r2SCAN+rVV10 with HSE06 band edges gives Se_Zn in tetragonal Zn2SnSe4 (I-4) (2c position, (x, y, z) = (0, 0.5, 0.25), growth chemical potentials minimizing the defect's E_form) a charge-state +2 formation energy (EF at the VB maximum) of 0.71 eV, a charge-state +1 formation energy (EF at the VB maximum) of 0.92 eV, a charge-state 0 formation energy (EF at the VB maximum) of 1.55 eV, a charge-state -1 formation energy (EF at the VB maximum) of 2.95 eV and a charge-state -2 formation energy (EF at the VB maximum) of 4.53 eV.
r2SCAN with HSE06 band edges gives La vacancy in orthorhombic LaGaO3 (Pnma) (in the growth that favours it most) a charge-state +3 formation energy (EF at the VB maximum) of 3.55 eV, a charge-state +1 formation energy (EF at the VB maximum) of 4.11 eV, a charge-state 0 formation energy (EF at the VB maximum) of 5.67 eV, a charge-state -1 formation energy (EF at the VB maximum) of 6.92 eV, a charge-state -2 formation energy (EF at the VB maximum) of 7.52 eV and a charge-state -3 formation energy (EF at the VB maximum) of 8.90 eV.
r2SCAN with HSE06 band edges predicts that V_Mg in orthorhombic Mg2SiSe4 (Pnma) (4c position, (x, y, z) = (0.23, 0.25, 0.49), growth chemical potentials minimizing the defect's E_form) (remark: further charges may be stable) has a charge-state +2 formation energy (EF at the VB maximum) of 1.44 eV, a charge-state 0 formation energy (EF at the VB maximum) of 1.97 eV, a charge-state -1 formation energy (EF at the VB maximum) of 2.43 eV and a charge-state -2 formation energy (EF at the VB maximum) of 3.52 eV.
r2SCAN with HSE06 band edges gives V_O in cotunnite hafnia (4c position, (x, y, z) = (0.48, 0.25, 0.84), growth chemical potentials minimizing the defect's E_form) (remark: further charges may be stable) a charge-state +2 formation energy (EF at the VB maximum) of -6.80 eV, a charge-state +1 formation energy (EF at the VB maximum) of -3.18 eV and a charge-state 0 formation energy (EF at the VB maximum) of 0.49 eV.